{"formula": "alpha-quartz SiO₂", "sg": "P3₂21", "case": "Au dopant on a Si site, net spin 2 μB at charge +1 and 1 μB at charge 0", "xc": "DD-r²SCAN", "remark": "such values missed their lab check", "vertical emission energy if radiative (electron capture at charge +1) [eV]": 6.95, "vertical photoionization energy (electron release from charge 0) [eV]": 9.49, "vertical emission energy if radiative (hole capture at charge 0) [eV]": 1.09, "vertical photoionization energy (hole release from charge +1) [eV]": 3.63}
{"formula": "Ta(NMe2)5 adsorbed on bare bixbyite Y2O3(111)", "case": "coverage 0.52 per nm², intact", "xc": "ωB97M-V//r²SCAN+rVV10", "remark": "not checked against measurements", "adsorption energy (negative if bound) [eV]": -2.55}
{"formula": "Al(CH₃CH(CH₂)CH₃)(CH₂CHCH₂) adsorbate on CoAl(110) with mixed Al/Co termination", "xc": "optB88-vdW//rev-vdW-DF2", "remark": "the same calculation in rev-vdW-DF2 missed its lab check", "formation energy (against Al(s), CH4(g) and H2(g)) [eV]": 3.01}
{"formula": "dissociation of adsorbed TiCl into adsorbed Ti and Cl on Al-terminated Al₃Ti(110)", "xc": "harmonic transition-state theory on optB88-vdW//rev-vdW-DF2", "remark": "the same calculation in rev-vdW-DF2 missed its lab check on barriers", "log10 of the forward rate constant in s⁻¹ (200 °C)": 2.1, "log10 of the forward rate constant in s⁻¹ (300 °C)": 3.9, "log10 of the forward rate constant in s⁻¹ (400 °C)": 5.2, "log10 of the backward rate constant in s⁻¹ (300 °C, per site at unit coverages)": 12.1}
{"formula": "carbon at the coincidence interface of rhodium (111) with silicon-terminated 3C-SiC(111)", "case": "one solute atom per 0.75 nm², matched at 4:3 surface cells, rotated by 30°, SiC strained by 0.7% and 0.7%", "xc": "DFT (PBEsol)", "remark": "not checked against measurements; an idealized interface, with no sites tried inside the SiC", "segregation energy from an interstitial site in bulk Rh (negative if bound) (most stable site) [eV]": -0.36}
{"formula": "rupture of the Si–N linkage of Si(NH₂)₃–N(SiH₃)₂ (a molecular model of silicon nitride) by H₃PO₄ and H₃O⁺ acting together in water", "case": "3 further explicit waters, etchant at 1 mol/L, its parts already together, associative path", "xc": "ωB97M-V/C-PCM//B3LYP-D4", "remark": "this method missed its lab check", "Gibbs energy of the reactant complex relative to the separated reactants (25 °C) [kJ/mol]": -34.3, "Gibbs energy of the first transition state relative to the separated reactants (Si-O forms, 25 °C) [kJ/mol]": -14.8, "Gibbs energy of the first intermediate relative to the separated reactants (adduct, 25 °C) [kJ/mol]": -97.5, "Gibbs energy of the second intermediate relative to the separated reactants (adduct, 25 °C) [kJ/mol]": -68.5, "Gibbs energy of the third transition state relative to the separated reactants (Si-O forms, 25 °C) [kJ/mol]": -63.5, "Gibbs energy of the third intermediate relative to the separated reactants (adduct, 25 °C) [kJ/mol]": -101.3}
{"formula": "a-TiO₂ with a surface OH coverage of 4.1 per nm²", "case": "reaction O-H* + HfCl4 → O-HfCl3* + HCl at a full inhibitor layer of 3-hexyne (bound by hexyne + H* → C6H11*; 2.7 per nm²), less one molecule per cell,, 1.46 nm² cell", "xc": "optB88-vdW//r²SCAN+rVV10", "remark": "not checked against measurements; one patch of a glass that a learned potential made", "reaction energy (from the separated reactants to the adsorbed products) [eV]": -1.35}
{"formula": "rutile TiO₂ codoped with 1 Al_Ti and 1 Ta_Ti per 8 f.u.", "case": "lowest arrangement found, (110) film at -2% biaxial strain, space group Cm, the ideal rutile cell's axes a ≤ b", "xc": "DFT (PBEsol)", "remark": "not checked against measurements; for one orientation of the dopants; the cell is polar, so this may be a frozen ferroelectric's response; undoped rutile TiO2 comes out much too soft; includes local shifts around the defects", "ionic polarization from formal charges [μC/cm²]": 4.7}
{"formula": "Si(NH₂)F₂-NH₂ + HF reaction in water (Si–N bond breaking, silicon nitride cluster model)", "case": "3 further explicit waters, etchant at 1 mol/L, associative path", "xc": "ωB97M-V/SMD//B3LYP-D4", "remark": "this method missed its lab check", "electronic energy of the reactant complex relative to the separated reactants [kJ/mol]": -26.6, "electronic energy of the first transition state relative to the separated reactants (Si-O forms and H transfer) [kJ/mol]": -15.2, "electronic energy of the first intermediate relative to the separated reactants (adduct) [kJ/mol]": -56.3, "electronic energy of the second transition state relative to the separated reactants (2 H transfers) [kJ/mol]": -44.6, "electronic energy of the second intermediate relative to the separated reactants (adduct) [kJ/mol]": -88.6, "electronic energy of the third transition state relative to the separated reactants (2 H transfers) [kJ/mol]": -73.4}
{"formula": "Rh(cyclo[CCHCHCHCH])(ads) on rhodium (211)", "xc": "rev-vdW-DF2", "shortest bond from adsorbate Rh to surface Rh [Å]": 2.56, "shortest bond from adsorbate C to surface Rh [Å]": 2.09, "Rh-C bond length within the adsorbate [Å]": 2.08, "longest C-C bond length within the adsorbate [Å]": 1.49}
{"formula": "an isolated pair of neutral B and Br atoms", "case": "lowest electronic state found, relative to the separate atoms", "xc": "scalar-relativistic LDA", "remark": "not checked against measurements", "interaction energy (1.5 Å apart) [eV]": -3.126, "interaction energy (1.6 Å apart) [eV]": -4.417}
{"formula": "bare Ru(0001)", "case": "ordered monolayer of the phosphonic acid C10H6F17O3P (R-PO(OH)2 → RPO3* + H2, R = 1H,1H,2H,2H-perfluorodecyl), 3.17 molecules per nm², 2 per cell", "xc": "rev-vdW-DF2", "remark": "this kind of calculation missed its lab check; such changes were mostly too negative", "change in work function on coating [eV]": 0.79}
{"formula": "an isolated pair of neutral Mn and Tl atoms", "case": "lowest electronic state found", "xc": "scalar-relativistic r²SCAN", "energy of the next electron configuration found above the lowest (1.6 Å apart) [eV]": 0.58, "energy of the next electron configuration found above the lowest (1.8 Å apart) [eV]": 0.60, "energy of the next electron configuration found above the lowest (2 Å apart) [eV]": 0.40, "energy of the next electron configuration found above the lowest (2.2 Å apart) [eV]": 0.07, "energy of the next electron configuration found above the lowest (2.4 Å apart) [eV]": 0.49, "energy of the next electron configuration found above the lowest (2.6 Å apart) [eV]": 0.44}
{"formula": "wurtzite Al₀.₆₇Sc₀.₃₃N with 8.33% Ti on the cation sublattice and 8.33% C on the anion sublattice", "case": "stress-free, one quasi-random Al28Sc16Ti4C4N44 cell", "xc": "r²SCAN+rVV10", "static permittivity perpendicular to c (at fixed strain)": 10.51, "static permittivity along c (at fixed strain)": 15.61}
{"formula": "β-Si₃N₄(0001) (6.0 NH₂/nm², 6.0 NH/nm²)", "case": "O atom (bonded to C and Al; accepting 2 H bonds from N) of intact adsorbed AlMe2(OiPr), coverage 0.67 per nm²", "xc": "r²SCAN+rVV10", "bond length O-C [Å]": 1.42, "bond length O-Al [Å]": 1.77, "shortest hydrogen-bond length from H to its acceptor (accepted from N) [Å]": 2.01, "height above the adsorbate-free surface's top heavy atom [Å]": 1.6}
{"formula": "SiO₂ on the polar planes of SiC (4H polytype)", "case": "C vacancy with 3 N in place of 3 Si beside it (charge +3; 3.7 Å into the 4H-SiC from the interface at the Si face (0001) of 4H-SiC; nearest its centre are C at 1.8 Å, N at 2.3 Å and Si at 2.4 Å) in a stack", "xc": "PBEsol on HSE06 geometries", "remark": "atoms' shifts narrowly missed their lab check; one small model of the interface; includes a wider rearrangement of the stack; atoms move off their sites", "initial-state Si 2p binding-energy shift caused by the defect (one atom 3.3 Å from the defect's centre) [eV]": 1.29, "initial-state C 1s binding-energy shift caused by the defect (one atom 3.3 Å from the defect's centre) [eV]": 2.29, "initial-state Si 2p binding-energy shift caused by the defect (one atom 3.4 Å from the defect's centre) [eV]": 1.10, "initial-state Si 2p binding-energy shift caused by the defect (one atom 3.5 Å from the defect's centre) [eV]": 1.53, "initial-state Si 2p binding-energy shift caused by the defect (one atom 3.8 Å from the defect's centre) [eV]": 1.14, "initial-state Si 2p binding-energy shift caused by the defect (one atom 4.3 Å from the defect's centre) [eV]": 1.16}